First-principles data

| Crystal | Case | Functional | Remark | Result |
|---|---|---|---|---|
| outward diffusion of N at the Ru(10-10) surface | 1.4 N atoms/nm², from its most stable site up to 2.15 Å deep to that on the surface | r2SCAN+rVV10 + harmonic transition-state theory on rescaled rev-vdW-DF2 geometries and vibrations | almost no barrier, so only a formal rate | log10 of the rate constant in s⁻¹ (200 °C) 12.8; log10 of the rate constant in s⁻¹ (300 °C) 12.8; log10 of the rate constant in s⁻¹ (400 °C) 12.8 |
| diffusion of subsurface O toward the Al/Sc-terminated Al₃Sc(111) surface | most weakly bound atom of a 4.6 atoms/nm² O adlayer (4 per cell), the rest remaining adsorbed, from its most stable site at a depth of 2.15–4.3 Å to its most stable subsurface site within 2.15 Å of the surface | RPBE + harmonic transition-state theory on rescaled rev-vdW-DF2 geometries and vibrations | not checked against measurements; a lower route may have been missed | log10 of the rate constant in s⁻¹ (200 °C) 9.6; log10 of the rate constant in s⁻¹ (300 °C) 10.2; log10 of the rate constant in s⁻¹ (400 °C) 10.6 |
| amorphous SiBCN with 8% H (modelled as Si28B24N54C8H10) | reaction Si-C + H2 → Si-H + H-C of one molecule with one Si-C bond, at one 1.82 Å bond picked for a low transition state, with the attacked Si bonded to 3 N and 1 C, and the leaving C to 1 B and 2 Si at angles of 106° and 133° to the bond | transition-state theory on r2SCAN+rVV10 | not checked against measurements; the glass is a bond-switching model; other bonds change too; this glass's gap and easiest reactions may be those of defects; the attacked bond doesn't fully break; no tunnelling or back reaction | log10 of the rate constant in s⁻¹ (once the molecule is beside the bond, 400 °C) -0.4; log10 of the rate constant in s⁻¹ (once the molecule is beside the bond, 900 °C) 4.2 |
| gas-phase reaction Ti(N(CH3)2)2Cl2 → Ti(CH3NCH2)Cl2 + HN(CH3)2 | - | transition-state theory on PBE0-D3(BJ) with Lindemann falloff | the same calculation in ωB97M-V missed its lab check on main-group rates; the saddle lies below the separated products | log10 of the rate constant in s⁻¹ (300 °C, in 100 Pa of N2) -1.2 |